Compound	Space group	Functional	ΔE_f [eV atom⁻¹]
BaCdH4F8	F222	r²SCAN	-2.41